First-principles data

| formula | symmetry | system | theory | remark | top zone-centre optical mode [cm-1] |
|---|---|---|---|---|---|
| Mg2InNbO6 | R3 | on the lattice of Mg2LaNbO6 | MACE-MPA-0 (machine-learned potential) | without LO-TO splitting | 671 |
| CoN | F-43m | - | HSE06 hybrid DFT | without LO-TO splitting | 683 |